Computed values

r2SCAN+U gives brannerite-type CuV₂O₆ (space group C2/m) a total magnetic moment per atom of 0.00 μB per atom.

DFT-r2SCAN predicts that EuHP4O12 (space group P-1) has a total magnetic moment per atom of 0.33 μB per atom.

DFT-r2SCAN gives orthorhombic Cu₂NpIrO₈ (space group Cmmm) a total magnetic moment per atom of 0.00 μB per atom.

r2SCAN+rVV10 gives monoclinic Eu₂Cl₅ (space group C2/c) a total magnetic moment per atom of 1.86 μB per atom.